When an O vacancy in amorphous In-Ga-Zn oxide (In:Ga:Zn = 1:3:2) (168-atom sample no. 6) is calculated with HSE06 + transition-state theory with r2SCAN prefactors (remark: a learned potential made the glass; not checked against measurements), the activation energy of the defect's diffusivity (charge +2, 100 to 400 °C) is 1.71 eV and the log10 of the diffusivity's Arrhenius prefactor in cm²/s (charge +2, 100 to 400 °C) is -3.0.

When interstitial H in amorphous InGaZnO4 (cooled at 3 K/ps) (168-atom sample no. 4) is calculated with HSE06 (relaxed in HSE06) + transition-state theory with r2SCAN prefactors (remark: a learned potential made the glass; the activation energy is too high, to judge by measurements), the activation energy of the defect's diffusivity (charge +1, 100 to 400 °C) is 1.22 eV and the log10 of the diffusivity's Arrhenius prefactor in cm²/s (charge +1, 100 to 400 °C) is -1.3.

We ran HISS + transition-state theory with r2SCAN prefactors on O-site vacancy in the amorphous phase of In2O3 (180-atom supercell, sample 6) (remark: a learned potential made the glass; not checked against measurements; corrected for the glass's own relaxation) and found that its activation energy of the defect's diffusivity (charge +2, 100 to 400 °C) is 1.18 eV and its log10 of the diffusivity's Arrhenius prefactor in cm²/s (charge +2, 100 to 400 °C) is -1.4.

When O-site vacancy in amorphous quaternary In–Ga–Zn–O, In:Ga:Zn = 4:1:1 (174-atom supercell, sample 5) is calculated with DD-PBE0 + transition-state theory with r2SCAN prefactors (remark: a learned potential made the glass; not checked against measurements; the highest saddle's energy is only estimated; a lower path may be missing), the activation energy of the defect's diffusivity (charge +2, 100 to 400 °C) is 1.65 eV and the log10 of the diffusivity's Arrhenius prefactor in cm²/s (charge +2, 100 to 400 °C) is -0.1.

When O-site vacancy in the amorphous phase of Ga2O3 (180-atom supercell, sample 5) is calculated with HSE06 + transition-state theory with r2SCAN prefactors (remark: a learned potential made the glass; not checked against measurements), the activation energy of the defect's diffusivity (charge +2, 100 to 400 °C) is 2.05 eV and the log10 of the diffusivity's Arrhenius prefactor in cm²/s (charge +2, 100 to 400 °C) is -0.2.

We ran r2SCAN + transition-state theory on O-site vacancy in amorphous quaternary In–Ga–Zn–O, In:Ga:Zn = 2:3:1 (174-atom supercell, sample 2) (remark: a learned potential made the glass; not checked against measurements; corrected for the glass's own relaxation) and found that its activation energy of the defect's diffusivity (charge +2, 100 to 400 °C) is 1.78 eV and its log10 of the diffusivity's Arrhenius prefactor in cm²/s (charge +2, 100 to 400 °C) is -1.6.

When an O vacancy in amorphous In-Ga oxide (In:Ga = 1:2) (180-atom sample no. 5) is calculated with r2SCAN + transition-state theory (remark: a learned potential made the glass; not checked against measurements), the activation energy of the defect's diffusivity (charge +2, 100 to 400 °C) is 0.85 eV and the log10 of the diffusivity's Arrhenius prefactor in cm²/s (charge +2, 100 to 400 °C) is -2.8.

We ran r2SCAN + transition-state theory on O-site vacancy in amorphous quaternary In–Ga–Zn–O, In:Ga:Zn = 3:1:1 (168-atom supercell, sample 6) (remark: a learned potential made the glass; not checked against measurements; the highest saddle's energy is only estimated) and found that its activation energy of the defect's diffusivity (charge +2, 100 to 400 °C) is 1.41 eV and its log10 of the diffusivity's Arrhenius prefactor in cm²/s (charge +2, 100 to 400 °C) is -0.7.